1. an O vacancy with added N near the interface of monoclinic HfO2(001) on amorphous SiO2, 2.5 Å into the monoclinic HfO2 from interface 1: r2SCAN (remark: one site in one model; the same calculation in HSE06 missed its lab check) trap level E_t(+2/-1) above E_V of monoclinic HfO2 0.96 eV